Simulation summary

BaPd2Al9 [P6/mmm], Pt substituting for Pd, 1 in 4 by PET-OMat-S (machine-learned potential) → energy of substitution -0.7 eV